Computed values

K2Al2O2TeS (Pmm2) by PBEsol => mean atomic volume 22.0 Å3/atom
ZrTa2Fe3 (P4/mmm), no spin by LDA (remark: doubtful: it includes the strain energy of another functional's geometry) => energy relative to the ferromagnetically initialized state -33.14 meV per Fe atom
Ba2SrAlO (P4/mmm) by PBEsol => c33 66.86 GPa, c44 26.08 GPa, νH 0.255, longitudinal wave speed cL in a polycrystal 3.880 km s⁻¹, aggregate shear-wave velocity VS 2.225 km s⁻¹, Debye temperature from elastic constants 237.6 K
CdPbSeTe (P4/nmm), at 1 GPa by MS-B86bl => median optical transition energy E_med 2.232 eV